Computed values

Within hybrid DFT (HSE06), W replacing Hf in HfO$_2$ (Pca2$_1$) (charge -1, spin 3/2, about C1 symmetry, nucleus: O with 3 Hf at 2.10 to 2.23 Å and 1 W at 2.23 Å, 2.23 Å from the atom with the most spin) (remark: the electron may be partly the host's own) is found to have an isotropic hyperfine interaction with the oxygen-17 nucleus of -4.45 MHz, a uniaxial hyperfine constant b of the oxygen-17 nucleus (A∥ = a + 2b) of 1.38 MHz, an e²qQ/h for ¹⁷O of -1.73 MHz, an EFG asymmetry (V$_{xx}$ − V$_{yy}$)/V$_{zz}$ of 0.42, an integrated spin magnetization in the atom's Voronoi volume of 0.071 electrons and a l = 0 projected spin population in the atom's PAW sphere of 0.001 electrons.